Simulation summary

- FeW2O6 [Immm]: r²SCAN max. atomic moment 3.29 Bohr magnetons, magnetisation μ0M 0.00 T, absolute value of the spin polarization at EF 0.00 %, energy change from FM to the most stable non-FM ordering -11 meV per magnetic atom
- SiS [Pnma]: HSE06 computed minimum direct band gap 0.77 eV
- Tl2ZnSiTe4 [I-42m]: HSE06 heat of formation -0.36 eV atom⁻¹
- MgZr3O [Cmcm]: phonons alone in r2SCAN, at 300 K electron MFP at 300 K (r²SCAN, incl. SOC correction if any) 3.9 nm, phonon contribution to the electrical resistivity at 300 K at the r2SCAN level, with any spin-orbit coupling (SOC) correction included 53.20 μΩ cm
- LaBi2Te4I [R3m], (01-18) surface plane: r2SCAN+rVV10 γ_surf 0.47 J/m²
- ordered Cd0.5Zn0.5As2 [F222], temperature: 600, bands: hse06, carriers: electrons, doping: 19: strained cells' levels (r2SCAN, without spin-orbit coupling) conduction-band deformation potential 3.9 eV
- Sb2OSe2 [C2/m], (60-1) surface: r2SCAN+rVV10 γ_surf 0.31 J/m²
- TlInGaPb3 [Pmmn]: r²SCAN mass density 9.82 g/cc, cohesive energy Ec 2.60 eV atom⁻¹, total density of states (TDOS) at EF 0.429 per eV per atom